Compound, Symmetry, System, Functional, Result
CaLa2ZrO6, "R-3, rhombohedral", -, HSE, calculated energy gap 5.93 eV
ordered Hf0.2Zr0.8Zn, "P4/mmm, tetragonal", "Ti atom occupying a Hf lattice site, 1 in 4", PET-MAD-S 1.6+D3(BJ) (machine-learned potential), substitutional energy 0.12 eV
Sc2GeTe4, I-4m2, -, GGA-PBEsol, E_f -0.82 eV/atom
GaSeS, "P1, triclinic", "neutral Se vacancy (2-fold site), 36-atom cell, from the pure elements", GGA-PBEsol, formation energy E_f 0.60 eV